Computed values

With DFT (LDA), we obtain for Ba2LaFe3O9 (P-3m1) (-2% uniaxial strain along [11-20]) a density of states within about 0.4 eV of the Fermi level of 0.342 states/eV per atom, a spin polarisation near the Fermi level of -48.86 %, a largest spin moment on one atom of 2.582 μB, an energy relative to the unstrained cell of 4.334 meV/atom and a uniaxial stress, positive in tension of -6.037 GPa.